Simulation summary

The (10-18) surface of Sc2Ti3B2C4 in P6_3/mmc, no. 194 was studied in r2SCAN, where its surface energy per unit area equals 2.7 J m-2.

The (10-12) surface of PdCu2Be3 in P-3m1, no. 164 was studied in r2SCAN, where its surface energy per unit area equals 1.8 J m-2.